Simulation summary

We ran HSE06 on r²SCAN geometries on an H atom (neighbours Ga at 1.71 Å (which has 3 O), In at 2.06 Å (5 O); nearest O at 2.65 and 2.79 Å) at an O vacancy holding one H (charge +1; as H on metal; the missing O was bonded to 2 In, 1 Ga and 1 Zn; nearest metals Ga at 2.0 Å, In at 2.0 Å, In at 2.5 Å, Zn at 2.8 Å and Zn at 3.5 Å) in amorphous InGaZnO4 with a low mass density of 4.75 g cm⁻³ (remark: such values missed their lab check, which had only other elements; a learned potential made the glass) and found that its ²H quadrupolar coupling constant (C_Q) is 0.043 MHz and its EFG tensor asymmetry is 0.65.